First-principles data

ωB97X-D3(BJ) gives the pre-reactive complex in the gas-phase insertion reaction of CuCl with SiCl2 to give Cu(SiCl3) (singlet) a Cu-Cl internuclear distance for the bond broken in going from reactants to products of 2.10 Å, a Cu–Cl Mayer BO (bond cleaved in the reaction) of 1.00, a r(Cu–Si) for the bond made in the reaction of 2.17 Å, a copper-silicon bond order from Mayer analysis for the bond that the reaction forms of 1.02, a r(Si–Cl) for the bond made in the reaction of 4.27 Å and a silicon-chlorine bond order from Mayer analysis for the bond that the reaction forms of 0.07.